Computed values

Co$_2$CuTi$_3$(11$\bar{2}$0) slab (No. 164), slab thickness = 8.4 Å
functional: r2SCAN
remark: doubtful
work function Φ: 4.07 eV